Computed values

DFT-PBEsol predicts that a lanthanum atom occupying a barium lattice site (LaBa) in hexagonal ZnPtBa (space group #194) (1 of 8 replaced) has an energy of substitution of -0.34 eV.